Simulation summary

formula & space group & system & theory & result \\
\hline
hexagonal dimanganese phosphide & #189 & NM calculation & PBE & density of electronic states g(E) within roughly 0.2 eV on either side of the Fermi level 1.127 states/eV per atom; ΔE vs. FM start 152.2 meV per Mn atom \\
monoclinic MoReSe4 & #8 & with the lattice vectors of MoReTe4 & PBE+D3(BJ) & density of electronic states g(E) within roughly 0.2 eV on either side of the Fermi level 0.489 states/eV per atom; spin polarization P close to the Fermi level -2.30 %; maximum local spin moment 0.188 Bohr magnetons \\